Computed values

Q: What does r²SCAN give for triclinic Tm2Cu(SO4)2(TeO3)2 in P-1?
A: The non-4f contribution to the total magnetic moment is 0.00 μB per formula unit.

Task: estimate the r²SCAN result for Nd3Co3Ga in Cmcm.
Answer: non-4f contribution to the total magnetic moment 0.00 μB per formula unit

Q: What does r²SCAN give for trigonal Ba3Tm2ReO9 in P-3m1 (remark: 4f levels left out)?
A: The non-4f contribution to the total magnetic moment is 1 μB per formula unit, the magnetization excluding 4f moments is 0.052 T and the percent spin polarization at the Fermi level excluding 4f moments is 100.

Task: estimate the r²SCAN result for tetragonal Sr2Pb2HoCu3O8 in P4/mmm.
Answer: non-4f contribution to the total magnetic moment 0.00 μB per formula unit